Simulation summary

HSE06 gives RaZn3Se4 [P3121, #152] a calculated bandgap of 2.22 eV.